Q: What does a mean-field microkinetic model on rev-vdW-DF2 (worse than guessing on published processes) give for thermal ALD of Mo on Mo(111) using MoOCl4 and O2 (doses: 10 Pa for 2 s then 100 Pa for 10 s, with 5 s purges) (remark: this model missed its lab check; saturation is unsure, as dense layers rebuild the surface; no growth of Mo, with solid MoO2 favoured; that may be false, as this functional puts deposition too far uphill)?
A: The net Mo growth per cycle at 100 °C is 0.00 atoms/nm², the net Mo growth per cycle at 200 °C is 0.00 atoms/nm², the net Mo growth per cycle at 300 °C is 0.00 atoms/nm² and the net Mo growth per cycle at 400 °C is 0.00 atoms/nm².

Q: What does a mean-field microkinetic model on optB88-vdW//rev-vdW-DF2 (worse than guessing on published processes) give for thermal ALD of MoSi2 on Si-terminated hexagonal MoSi2(10-11) from MoO2Cl2, then SiCl4, then H2 (doses: 10 Pa for 2 s then 100 Pa for 10 s then 100 Pa for 10 s, with 5 s purges) (remark: this model missed its lab check; some by-products' volatility is assumed; saturation is unsure, as dense layers rebuild the surface; no growth of MoSi2, with solid SiO2 favoured; that may be false, as this functional puts deposition too far uphill; not yet steady)?
A: The net Mo growth per cycle at 200 °C is 0.00 atoms/nm² and the net Si growth per cycle at 200 °C is 0.00 atoms/nm².